- KNaS3 (Cmc21): r2SCAN+rVV10 electron density-of-states effective mass 1.1 mₑ, effective density of states in the conduction band at room temperature 3.1e+19 cm^-3, energy difference between the first and second conduction bands 1.05 eV, effective mass of holes 4.6 mₑ, mh* (DOS) 6.3 mₑ, 300 K effective density of valence-band states NV 4e+20 cm^-3